First-principles data

marcasite-type FeP2 in Pnnm, (010) surface, 16.8 Å film by LAK (remark: doubtful) -> ionization potential 5.54 eV
ScN, slab cut parallel to the (110) plane, thickness: approx. 10 Å by DFT-PBEsol -> ionization potential 3.38 eV
PbI₂ in #136, (0 0 1) surface plane, 11.8-Å-thick slab by DFT-PBE -> ionization potential 5.87 eV
InGa₂P₃ in #36, (1 1 0) surface plane, 3.9-Å-thick slab by HSE06@PBE -> ionization potential 6.14 eV